First-principles data

orthorhombic NiTiGe [No. 62] by r2SCAN => shear modulus 92 GPa, Young's modulus 234 GPa
cubic ordered Cs0.75Rb0.25I [No. 221] by HSE06 => calculated least direct gap 4.91 eV
ZrSe [P63/mmc] by r2SCAN => shear modulus 71 GPa, Young's modulus 179 GPa
rhombohedral HgPd3Sr2 [No. 166] by r2SCAN => density 8.91 g/cm³, energy above competing phases 10 meV/atom, cohesive energy 3.35 eV/atom, states at Fermi level 0.28 per eV per atom
CsFeCrTe2 [I-4m2] by r2SCAN+rVV10 (remark: the magnetic order is undecided) => largest atomic moment 3.73 μB, magnetisation 0.08 T, size of the spin polarisation at Fermi level 100 %, lead of parallel spins over the best other order -309.9 meV per magnetic atom
Co4Be3Si [Im-3m] by r2SCAN => calculated band gap 0.0 eV
tetragonal SnFe2U2 [No. 127] by r2SCAN => net moment 0.3 μB/atom
monoclinic Al6Cs4O11 [No. 12] by r2SCAN => energy of formation -2.8 eV/atom
LiLa2AsO6 [R-3] by an optimally tuned hybrid (PBE-based) => tuned share of exact exchange at short range 25.0 %, spread of the Wannier function that it's tuned on 1.30 Å²
Fe5Co3 [Im-3m] by r2SCAN => volume 11 Å³/atom
orthorhombic Ba(OH)2·H2O [No. 34] by r2SCAN+rVV10 => density 3.84 g/cm³, cohesive energy 4.13 eV/atom; vs experiment: Ba(OH)2(H2O) (phase not stated): density = 3.743 g/cm³ (298 K)
cubic PtMg2Li [No. 225] by r2SCAN => calculated band gap 0.0 eV